Computed values

Within B2GP-PLYP-D3(BJ)//ωB97X-D3(BJ), gaseous GaMe2(OSiMe3) (name: dimethyl(trimethylsiloxo)gallium) (remark: not checked against measurements) is found to have a vertical ionization energy of 9.53 eV, an adiabatic ionization energy of 8.67 eV, an adiabatic electron affinity of 0.14 eV and an anion vertical detachment energy of 1.17 eV.